Simulation summary

YScCu2 (space group Fm-3m, no. 225) by HSE -> min. optical phonon freq. at Γ (imag. as negative) 69.28 cm⁻¹